DFT results

r²SCAN+rVV10 with HSE06 band edges gives a film of TiC(100) [Fm-3m] on Ar(111) [Fm-3m] (remark: this method failed a lab check: a barrier's change between two metals on one substrate) an electron barrier of 3.68 eV and a hole barrier of 6.73 eV.